Simulation summary

bare Al(111), ordered monolayer of the carboxylic acid C13H23F3O2 (R-COOH → RCOO* + ½ H2, R = 12,12,12-trifluorododecyl), 4.15 molecules per nm², 2 per cell by rev-vdW-DF2 (remark: not checked against measurements) -> work function of the bare surface 4.23 eV
bare (111)-oriented iridium surface, ordered monolayer of the sulfonic acid C8H18O3S (R-SO3H → RSO3* + ½ H2, R = octyl), 4.49 molecules per nm², 2 per cell by rev-vdW-DF2 (remark: not checked against measurements) -> work function of the bare surface 5.79 eV